diamond cubic Si (space group Fd-3m, no. 227), Cr-Au pair (Cr$_{i}$–Au$_{Si}$), spin magnetic moments of 2 and 3 μB in charge states +1 and 0, respectively by HISS (remark: may be a broken-symmetry spin state; such values missed their lab check) → emission width at 0 K (electron capture at charge +1) 0.12 eV, emission width at 0 K (hole capture at charge 0) 0.12 eV
ScAl (space group Pm-3m, no. 221), solute Ni atoms, rich limits from the elemental reference phases or the onset of spontaneous vacancy formation, neglecting secondary compound phases by RPBE on r2SCAN geometries (remark: the same calculation in r2SCAN missed its lab check; may not be converged with the cell's size; this route is in doubt) → equilibrium activation energy of diffusion by Sc vacancies, from its most stable site (Sc-rich) 3.46 eV, equilibrium activation energy of diffusion by Sc vacancies, from its most stable site (Al-rich) 1.65 eV